Computed values

Crystal; Symmetry; System; Method; Magnetic moment [μB per atom]
rhombohedral MnBi2Se2Te2; R-3m, #166; two-dimensional crystal, 2 monolayers; DFT-HSE06; 0.71
monoclinic NiPtPdAu; Cm, #8; -; PW91; 0.28